Calculated properties

r2SCAN run on monoclinic ordered PbSnAs0.5Sb1.5 (space group C2, #5), cell parameters taken from Cd2Sn2AsSb3 finished: DOS within ~0.2 eV of EF = 0.241 states/eV per atom
PBEsol run on rhombohedral GaBSb2 (space group R3m, #160) finished: average volume per atom = 22.9 A^3/atom
RPA@r2SCAN run on monoclinic Li2YAsO4 (space group P2/m, #10) finished: formation energy per atom = -2.18 eV/atom
HSE06 run on tetragonal ordered Ba0.5Ca0.5PdSi (space group P4mm, #99) finished: computed VBM–CBM gap = 0.00 eV
r2SCAN+D3(BJ) run on C5H8BrIN2OTe (space group P-1) finished: Voigt–Reuss–Hill shear modulus = 5.84 GPa, modulus of elasticity (Hill average) = 15.21 GPa, Poisson's ratio (Hill) = 0.302
HSE06 run on MgCdSc3Ag (space group I4/mmm), -2% biaxial strain in the (110) plane finished: average volume per atom = 21.3 A^3/atom
PBEsol run on orthorhombic Zn2AlNO2 (space group Cmc21, #36) finished: lowest q = 0 optical phonon frequency ν_opt (minus sign if imaginary) = 112.0 cm^-1
PBEsol run on orthorhombic NiIr2Cu5 (space group Pmmm, #47) finished: formation energy per atom = 0.11 eV/atom